According to ωB97M-V//r2SCAN+rVV10, the reaction Ru(tmm)(CO)3 → Ru(tmm)(CO)2* + CO (Ru(tmm)(CO)3 = tricarbonyl(trimethylenemethane)ruthenium) on amorphous Al₂O₃ film surface with an areal OH density of 7.2/nm² (supercell area of 1.11 nm²) (remark: r2SCAN+rVV10 missed its lab check on barriers; a lower path may exist; one patch of a glass that a learned potential made; the slab has a lower form) has an activation barrier (from the adsorbed state) of 1.51 eV and a transition-state energy (relative to the separated reactants) of 0.70 eV.
According to r²SCAN, an In atom (bonded to 5 O; to 6 O without the defect; 2.35 Å from the defect) at an O vacancy holding one H (charge +1; as H on metal; the missing O was bonded to 2 In and 1 Zn; nearest metals Zn at 1.9 Å, In at 2.1 Å, In at 2.3 Å, Ga at 3.2 Å and Ga at 3.3 Å) in amorphous InGaZnO4 (cooled at 270 K/ps) (remark: not checked against measurements; a learned potential made the glass; without the cell's charged background, about 0.2 eV higher per unit of positive charge; with the core hole its sign may differ) has an initial-state In 1s binding-energy shift (relative to its element's mean in the defect-free film) of 0.04 eV and an initial-state In 1s binding-energy shift (relative to the same atom without the defect) of 0.71 eV.
At the optB88-vdW//r2SCAN+rVV10 level, the reaction [C4H9S]* + TaCl5 → Cl* + [C4H9S]TaCl4 at a full inhibitor layer of butanethiol (bound by BuSH → C4H9S* + ½ H2; 5.9 per nm²) on bare (110) face of molybdenum (supercell area of 1.54 nm²) (remark: not checked against measurements; the separated products may be too high) shows a reaction energy (from the separated reactants to the separated products) of 1.11 eV.
At the transition-state theory on optB88-vdW//r2SCAN+rVV10 level, RuO4 adsorbed on a full inhibitor layer of butyltrihydroxysilane (bound by Si(nBu)(OH)3 + NH2* → SiC4H11O3* + NH3; 3.4 per nm²), less one molecule per cell, on a-Si₃N₄ with 4.3 NH₂/nm² and 4.3 NH/nm² (supercell area of 1.16 nm²) (remark: not checked against measurements; one patch of a glass that a learned potential made; the reference layer relaxed to a lower form; the slab has a lower form; with estimated vibrations) shows a Arrhenius activation energy of molecular desorption (250 °C) of 0.84 eV, a log10 of the rate constant of molecular desorption in s⁻¹ (150 °C) of 5.4, a log10 of the rate constant of molecular desorption in s⁻¹ (250 °C) of 7.3 and a log10 of the rate constant of molecular desorption in s⁻¹ (350 °C) of 8.6.
At the ωB97M-V//ωB97X-D3(BJ) level, the gas-phase dissociative ionization e⁻ + Rh(PMe3) → Rh⁺ + PMe3 + 2 e⁻ (remark: not checked against measurements; unsure, as CCSD(T) disagrees; an atom's spin-orbit lowering may be too small) shows a thermochemical threshold energy at 0 K of 9.33 eV.
At the RPBE//r2SCAN+rVV10 level, α-quartz SiO₂(0001) after exchange of 3.5 O/nm² for F at a F:O ratio of 2:1, starting from the bare siloxane termination (cell area 1.44 nm²) (remark: a rebuilt layer, which a real surface needn't reach) shows a shift of the vacuum level from the unmodified surface (against the potential deep in the slab) of 0.55 eV.
According to rev-vdW-DF2//r2SCAN+rVV10, the reaction O-H* + MoOCl4 → O-MoCl4(OH)* on amorphous Si₂N₂O slab bearing NH₂ (1.7 nm⁻²), OH (3.4 nm⁻²) and NH (3.4 nm⁻²) (supercell area of 1.18 nm²) (remark: r2SCAN+rVV10 missed its lab check on barriers; a higher saddle may lie on the way; its edge-sharing tetrahedra may be unusually reactive; one patch of a glass that a learned potential made; the slab has a lower form) has an activation barrier (from the adsorbed state) of 0.63 eV and a transition-state energy (relative to the separated reactants) of -0.34 eV.
At the RPBE//r2SCAN+rVV10 level, the removal of one surface atom as PtO2(g) on bare Pt(111) following oxygen adsorption, 22.5 × 10¹⁴ cm⁻² O added (cell area 0.80 nm²) (remark: not checked against measurements; a rebuilt layer, which a real surface needn't reach; an upper bound) shows a removal energy (at the easiest site found, with any ligands taken from the surface) of 3.39 eV.
At the harmonic transition-state theory on optB88-vdW//rev-vdW-DF2 level, the surface reaction BN(ads) → B(ads) + N(ads) on Si-terminated NiSi₂(111) (remark: the same calculation in rev-vdW-DF2 missed its lab check on barriers; the surface itself rearranges) shows a log10 of the forward rate constant in s⁻¹ (200 °C) of -10.6, a log10 of the forward rate constant in s⁻¹ (300 °C) of -6.6 and a log10 of the forward rate constant in s⁻¹ (400 °C) of -3.7.
At the r2SCAN+rVV10 with HSE06 band edges level, interstitial Al in wurtzite CdS [P63mc] (in the growth that favours it most, with chemical potentials relative to the elements of -0.9 eV for Al) (remark: a lower state may be missing; the guest may have taken a host atom's site; not checked against measurements) shows a formation energy with Fermi level at valence band top (charge +2) of -0.90 eV and a formation energy with Fermi level at valence band top (charge +1) of 0.77 eV.
According to r²SCAN, an O atom (bonded to 2 Ga and 1 Zn; 3.43 Å from the defect) at an O vacancy holding one H (charge -1; as H on metal; the missing O was bonded to 3 Ga; nearest metals Ga at 1.9 Å, Ga at 1.9 Å, Ga at 2.3 Å, Zn at 3.2 Å and Ga at 3.3 Å) in non-crystalline Ga-Zn oxide of metal composition Ga:Zn = 2:1 (remark: not checked against measurements; a learned potential made the glass; metals trap two of the electrons, and in HSE06 such forms are almost never as stable as charge +1; without the cell's charged background, about 0.2 eV higher per unit of positive charge; with the core hole its sign may differ) has an initial-state O 1s binding-energy shift (relative to its element's mean in the defect-free film) of -0.03 eV and an initial-state O 1s binding-energy shift (relative to the same atom without the defect) of -0.08 eV.
At the HSE06 on r2SCAN geometries level, SiGe (F-43m) at 6.25% Ga occupancy of the Si site (1.5×10²¹ Ga atoms per cm³) (non-SOC calculation, ordered alloy host at its undoped r2SCAN lattice constants, periodic neutral impurity array) (remark: not checked against measurements) shows a Fermi level below the valence band edge (undoped host with as many holes in jellium) of 0.450 eV.